[r²SCAN] HfMgN4Zr2 (P2/m): states at the Fermi level per eV per atom of its element (Hf 5d) = 0.30, states at the Fermi level per eV per atom of its element (Zr 4d) = 0.51, states at the Fermi level per eV per atom of its element (N 2p) = 0.097
[r²SCAN] AlY2Zn (Fm-3m): mean Bader charge (Y) = 1.41 e, mean Bader charge (Zn) = -1.17 e, mean Bader charge (Al) = -1.65 e
[r²SCAN] Sc2PdZn3 (Fmmm): mean Bader basin volume (Sc) = 11.5 Å³, mean Bader basin volume (Pd) = 23.7 Å³, mean Bader basin volume (Zn) = 18.3 Å³
[r²SCAN+U+rVV10] Li2MnI4 (I-42m): field gradient Vzz (Li) = 0.049 ×10²¹ V/m², field gradient's asymmetry (Li) = 0.51, quadrupole coupling size (Li) = 0.048 MHz, highest NQR line (Li) = 0.025 MHz, field gradient Vzz (Mn) = 1.91 ×10²¹ V/m², field gradient's asymmetry (Mn) = 0.00
[r²SCAN] η-N3Ta2 (Pnma): electrons per atom (filled shells, Ta 5d) = 2.8, band centre from the Fermi level (filled shells, Ta 5d) = -5.03 eV, electrons per atom (filled shells, N 2p) = 4.1, band centre from the Fermi level (filled shells, N 2p) = -4.80 eV
[r²SCAN+rVV10] La4Te3Zn (Cmmm): elastic constant (C11) = 91.9 GPa, elastic constant (C12) = 16.8 GPa, elastic constant (C13) = 62.3 GPa, elastic constant (C22) = 137 GPa, elastic constant (C23) = 12.7 GPa, elastic constant (C33) = 88.5 GPa
[r²SCAN] Pd8Sr3Zn (R3m): volume = 19.4 Å³/atom
[r²SCAN] Al2B2Mn5Si (P4/mbm): computed band gap = 0.00 eV
[r²SCAN + SOC] disodium rhodizonate (C3NaO3): r2SCAN gap with the coupling = 1.02 eV
[r²SCAN] CuInSTe2Zr (Cmcm): volume = 25.0 Å³/atom
[r²SCAN] AlBi2Ti4 (I4/mcm): log moment slope with log volume = 0.81, hydrostatic bulk modulus = 82.8 GPa
[r²SCAN] Ca3Si3Zn2 (Cmcm): reflectance (450 nm) = 48 %, reflectance (550 nm) = 47 %, reflectance (633 nm) = 45 %, reflectance (650 nm) = 44 %